First-principles data

According to HSE06 ΔSCF on r2SCAN+rVV10 geometries, a C atom (bonded to 3 H and N; one of 8 alike) of intact adsorbed Hf(NMe2)4 on bare Ge(100) slab with p(2×2) dimer buckling (at a coverage of 0.78/nm²) (remark: its lab check passed, but had no case like this) has a BE(C 1s) relative to E_vac of the surface prior to adsorption (single-line experimental calibration) of 290.87 eV.
At the RPBE//rev-vdW-DF2 level, the reaction Ir(MeCp)(chd)* → Ir(cyclo[C(CH2)CHCHCHCH])(chd)* + H* on Ir(211) precovered with 7.7 NH per nm² (1.82 nm² cell, chd: 1,3-cyclohexadiene) (remark: it binds differently on the clean surface) shows a difference in gas-referenced transition-state energy between the covered and clean surfaces (covered − clean) of 2.86 eV.
According to r2SCAN on r2SCAN+rVV10 geometries, a C atom (in a molecule with no bond to the surface; bonded to O and Co; one of 6 alike) of intact adsorbed dicobalt hexacarbonyl tert-butylacetylene on (0001) face of beta-Si₃N₄ bearing 6.0 NH₂ and 6.0 NH species per square nanometre (at a coverage of 0.67/nm²) (remark: less sure, as electrons probably drifted into a level that the hole pulls down) has a Bader charge on core-ionised C, counting the hole's positive charge of 0.46 e and a core-hole-induced increase in the adsorbate's Bader electron count (overestimates CT) of 0.07.
At the PBEsol + Kubo-Greenwood level, random substitution of rhodium by palladium in metallic rhodium (Rh) [Fm3̄m, no. 225] (c = 25.0/100 per lattice site, no phonons, direction-averaged) shows a ρ_res of 13.0 μΩ·cm and a ρ_res/c (c = defect concentration) of 0.52 μΩ cm per % of sites.
According to r2SCAN meta-GGA, Hf at the Al position (Hf_Al) in Al₃InAs₄ [P4̄3m, no. 215] (chemically ordered alloy) has a nearest-neighbour Hf–As distance, charge state 0 of 2.59 Å and a Δr(Hf) from the lattice site, q = 0 of 0.01 Å.
At the CCSD(T)//ωB97X-D3(BJ) level, the gas-phase dissociative electron attachment e⁻ + Y(OMe)3 → Y(OMe)2 + OCH3⁻ (remark: not checked against measurements) shows a thermochemical reaction threshold ΔE(0 K) of 3.26 eV.
According to RPBE, a 2-atom Bi cluster on bare cubic TaN(100), distorted (lowest form found, unreacted with the surface) (remark: the same calculation in r2SCAN+rVV10 missed its lab check; a soft, vacancy-free slab, unlike the real crystal) has an E_b = [n E_adatom/slab − E_cluster/slab − (n − 1) E_slab]/n of 0.28 eV and an E_(N−1) + E_1 − E_N (adsorbed clusters and isolated adatom) of 0.57 eV.
According to r2SCAN meta-GGA, an O atom (bonded to 3 In; 2.43 Å from the defect) at an O vacancy with one H 2.8 Å away (charge -1; as H on metal; the missing O was bonded to 3 In; the metals nearest to the vacant site are In at 1.9 Å, In at 2.0 Å, In at 2.5 Å, In at 3.1 Å and In at 3.2 Å) in amorphous indium gallium zinc oxide with an atomic ratio of In:Ga:Zn = 4:2:3 (remark: not checked against measurements; a learned potential made the glass; metals trap two of the electrons, and in HSE06 such forms are almost never as stable as charge +1; without the cell's charged background, about 0.2 eV higher per unit of positive charge; with the core hole its sign may differ) has an O 1s BE shift (initial state only) vs. mean O BE of the defect-free film of 0.19 eV and an O 1s BE shift (initial state only, same atom, defective minus pristine) of 0.38 eV.
According to PBEsol ΔSCF on r2SCAN+rVV10 geometries, a C atom (bonded to 3 H and O; one of 4 alike) of intact adsorbed Si(OMe)4 on pristine copper (111) substrate (at a coverage of 1.14/nm²) (remark: its lab check passed, but had no case like this; the hole is probably overscreened in this small cell) has an E_B(C 1s) (E_F = 0, calibrated to one experimental line) of 286.79 eV.
According to RPBE//r2SCAN+rVV10, the etch step (*Si)SiI3 + I2(g) → *SiI + SiI4(g) (I2 breaking the last Si-Si back bond; once the site has reacted with 2 HI) on Si(100)-(2×1):H with one H per dimer atom (1.18 nm² supercell) (remark: not checked against measurements; may include the relief of strain in an etched pit) has an E(separated products) − E(separated reactants) of -2.16 eV.
According to rev-vdW-DF2//r2SCAN+rVV10, the etch step *TaOCl + *Cl → TaOCl2(g) (the Ta is an adatom, and takes Cl from the terrace) on Ta(110) with 0.8 Cl/nm² on the terrace (surface unit cell of 1.23 nm²) (remark: not checked against measurements) has a ΔE_rxn (to adsorbed products) of 0.60 eV and a reaction energy with the product kept adsorbed in its lowest-energy geometry found of 0.42 eV.
According to r2SCAN with HSE06 band edges, an Au interstitial defect (Auᵢ) in Al₃GaP₄ [P4̄3m, no. 215] (chemically ordered alloy) (remark: a lower state may be missing; spin-orbit coupling matters here, and is left out; less sure for a partly filled d or f shell; a charge may not be stable) has a (+/0) charge transition level above the VBM of 1.63 eV, a (+/0) charge transition level below the CBM of 0.68 eV, a (0/-) charge transition level above the VBM of 1.72 eV and a (0/-) charge transition level below the CBM of 0.59 eV.
At the r2SCAN+rVV10 level, antipolar orthorhombic (Pbca) ZrO2 with Y on 12.5% of the cation sites, Ge on 6.25% of the cation sites and compensating vacancies on 3.12% of the O sites (stress-free, one quasi-random Zr26Y4Ge2O62 cell) (remark: not checked against measurements) shows a computed band gap (counting any defect levels) of 4.07 eV.
At the r2SCAN meta-GGA level, the Si–N complex (Si_Hf–N_O) in o-hafnium dioxide [Pca2₁, no. 29] (charge -1, at a 4-fold site of O, C1 symmetry, atom: the defect's N, with 1 Si, 3 Hf and 2 O as neighbours) (remark: the structure may be metastable in r2SCAN) shows an on-site IFC along the stiffest principal axis (rest of the lattice fixed) of 28.9 eV/Å², a self-force constant along the middle principal axis with the rest of the lattice frozen of 14.9 eV/Å² and a self-force constant along the softest principal axis with the rest of the lattice frozen of 11.8 eV/Å².
According to r2SCAN on r2SCAN+rVV10 geometries, one H2O molecule in amorphous As2Se3 (at one cell's lowest site, centred 3.11 Å from the nearest atom of the undisturbed glass, closest contact H to Se 2.57 Å) (remark: not checked against measurements; a learned potential made the glass) has an incorporation energy E_inc (free-gas reference, negative means bound) of -0.48 eV.
According to rev-vdW-DF2, the reaction ScBr* + H* → Sc* + HBr* on Sc/Si-terminated ScSi(010) (axes c < a < b) (remark: this method missed its lab check; the path's real top is probably higher; a lower minimum lies just before the saddle; only an estimate, as no saddle converged; the top lies below the separated reactants or products) has a barrier height from the separately adsorbed reactants of 3.05 eV.
According to transition-state theory on r2SCAN+rVV10, a single Na adatom on monolayer 1T-PtS2 (remark: this method missed its lab check on barriers; may depend on the cell and k-mesh) has a hopping rate per path in the easiest direction at 25 °C of 4.5e+10 s⁻¹ and a hopping rate per path in the easiest direction at 100 °C of 1e+11 s⁻¹.
At the r2SCAN meta-GGA level, migration of the Cl interstitial in theta-aluminium oxide [C2/m, no. 12] (path: the lowest for long-range travel along one line, charge +1) (remark: a rival form or path lies close; not checked against measurements) shows a lowest principal value of the elastic dipole difference, saddle point minus orientation-averaged ground state (positive = expansive) of -10.3 eV, an intermediate principal value of the saddle-point elastic dipole tensor relative to the orientation-averaged ground state (positive = expansive) of -2.8 eV and a largest principal value of the saddle-point elastic dipole tensor relative to the orientationally averaged ground-state dipole tensor (positive for lattice expansion) of 6.3 eV.
At the DFT (PBEsol) level, the band of the bend of OH bonded to Hf and Si (one mode per cell) at the reacting site after the step O-HfBr3* + H → O-HfBr2* + HBr (earlier: HfBr4 binds at O-H and loses Br as HBr) on α-cristobalite SiO2(101) with 4.9 single silanols per nm² (1.6 nm² cell) (remark: not checked against measurements; the product may have lower forms) shows an IR band intensity per simulation cell (electric field along the surface normal) of 100 km/mol.
According to rev-vdW-DF2//r2SCAN+rVV10, the reaction SbH3(g) → SbH2* + H* (dissociative adsorption; SbH2 goes to the Sn atom and H to the Ge atom) at the two atoms of one dimer (bare Ge and bare Sn) on otherwise hydrogen-covered germanium (001)-(2×1) surface (surface cell area 2.56 nm²) (remark: not checked against measurements; one fragment hasn't reached its own site; other bonds change too) has an energy of reaction, from isolated reactants to product of -1.28 eV.
According to DFT (PBEsol), Mg at the coincidence interface of Ru(0001) with N-terminated TiN(111) (one solute atom per 1.01 nm², matched at 16:13 surface cells, rotated by 13.9°, TiN strained by 0.3% and 0.3%) (remark: the same calculation in r2SCAN missed its lab check; an idealized interface, with no sites tried inside the TiN) has a Rice-Wang change in work of separation per solute atom, solute on the Ru fracture surface (negative if embrittling) of 0.39 eV.
According to optB88-vdW//rev-vdW-DF2, the reaction CuH* + H* → Cu* + H2* on Al/Cu-terminated η2-CuAl(001) (axes b < c < a) (remark: this method puts whole depositions too far uphill) has a reaction energy with each species adsorbed separately of 0.92 eV.
At the r2SCAN meta-GGA level, an O atom (bonded to 3 Ga; 3.46 Å from the defect) at an O vacancy holding two H (charge +2; as one H on metal and a hydroxyl; the missing O was bonded to 2 Ga and 2 Zn; nearest metals Ga at 1.7 Å, Ga at 2.3 Å, Zn at 2.4 Å, Zn at 2.5 Å and Ga at 3.5 Å) in a-GaZnO (Ga:Zn = 2:1) (remark: such values missed their lab check; a learned potential made the glass) shows a nuclear quadrupole coupling constant C_Q of ¹⁷O of 6.41 MHz and an EFG tensor asymmetry of 0.36.
At the PBEsol on r2SCAN geometries level, K migration by the vacancy mechanism in AuAl2 [Fm-3m] (on Al's site, paired with a vacancy of Al, rich limits set by the pure elements or spontaneous vacancies, ignoring other compounds) (remark: the same calculation in r2SCAN missed its lab check; may not be converged with the cell's size; diffusion in real samples may be far faster) shows an activation energy for diffusion including vacancy formation in the gold-rich limit of 1.05 eV and an activation energy for diffusion including vacancy formation in the aluminum-rich limit of 1.73 eV.
According to r2SCAN ΔSCF on r2SCAN+rVV10 geometries, a Zr atom (in C9H17N2Zr; bonded to 2 N and 5 C, and to 3 O of the surface) of the adsorbed product of the step O-H* + ZrCp(NMe2)3 → O-Zr(C5H5)(NMe2)2* + HNMe2 on hydroxylated m-ZrO₂(001) slab with 7.5 bridge-bonded OH per nm² of surface (at a coverage of 0.93/nm²) (remark: its lab check passed, but had no case like this; its calibration, in a metal, may not carry over; the product may have lower forms; less sure for a transition metal in a compound) has a BE(Zr 3d5/2) relative to E_vac of the surface prior to adsorption (single-line experimental calibration) of 186.04 eV.
At the r2SCAN+rVV10 + SOC level, P_Cl in free-standing monolayer β-ZrNCl (remark: such values missed their lab check) shows a (0/-) charge transition level above the VBM of 1.82 eV, a (0/-) charge transition level below the CBM of 0.37 eV, a (0/-1) transition level referenced to vacuum of -5.13 eV, a (-/2-) charge transition level above the VBM of 2.39 eV, a (-/2-) charge transition level below the CBM of -0.20 eV and a (-1/-2) transition level referenced to vacuum of -4.56 eV.
At the r2SCAN meta-GGA level, an O₂ molecule at an interstitial site in amorphous InGaZnO with an In:Ga:Zn ratio of 2:1:3 (at a site beside a void where it rests at charge 0 as a triplet O2 molecule, with O bonded to Zn at 2.36 Å, Zn at 2.43 Å, and O bonded to Zn at 2.20 Å) (remark: a learned potential made the glass; not checked against measurements, and a related check on crystals missed; one site in one model; includes a lasting rearrangement of the glass) shows a (-/2-) charge transition level below the CBM of 0.84 eV.
According to B3LYP-D4/C-PCM, the first intermediate in the aqueous cleavage of the Si-O bond of Si(OSiH3)3-OH (a cluster model of SiO2) by water (helped by H2PO4⁻) (3 further explicit waters, etchant at 1 mol/L, associative path; at this point: adduct) has a length of the Si–O bond to the leaving group of 1.690 Å.
At the rev-vdW-DF2 level, an ordered monolayer of the thiol C2H6S (R-SH → RS* + ½ H2, R = ethyl) on clean (110) facet of NiAl (3.46 × 10¹⁴ molecules/cm², 2 per cell) (remark: not checked against measurements) shows a SAM formation energy per molecule vs the unfunctionalized surface and gas-phase precursor (negative if exothermic) of -1.27 eV, an area-normalised energy of reaction between the uncoated substrate and the vapour (negative when exothermic) of -4.4 eV/nm² and a WF of the uncoated surface of 4.91 eV.
At the r2SCAN meta-GGA level, an O atom (bonded to 1 In and 2 Ga; 3.74 Å from the defect) at an O vacancy holding one H (charge +1; as H on metal; the missing O was bonded to 1 In and 2 Ga; nearest metals Ga at 2.1 Å, In at 2.5 Å, Ga at 2.6 Å, Ga at 3.2 Å and Ga at 3.4 Å) in amorphous indium gallium zinc oxide with an atomic ratio of In:Ga:Zn = 1:4:1 (remark: such values missed their lab check; a learned potential made the glass) shows a nuclear quadrupole coupling constant C_Q of ¹⁷O of 5.66 MHz and an EFG tensor asymmetry of 0.16.
According to optB88-vdW//rev-vdW-DF2, Al(acac)(CH₃)₂(ads) → Al(CH₃)₂(ads) + acac(ads) on Pt(111) (acac: acetylacetonate) (remark: the same calculation in rev-vdW-DF2 missed its lab check; a bond is so stretched that an adsorbate may be little more than its pieces; a reactant or product has no intact minimum; further bonds break past the saddle) has a barrier height from the adsorbed reactant to the transition state of 0.68 eV.
According to PBEsol ΔSCF on r2SCAN+rVV10 geometries, a B atom (in B2H6; bonded to 3 H, and to N of the surface) of reacted B2H6 (rearranged) on bare (101̄0) face of AlN (at a coverage of 1.08/nm²) (remark: not checked against measurements; other products may be lower) has a B 1s BE shift (reference: B attached to B and 4 H in B₂H₆ vapor) of -1.94 eV.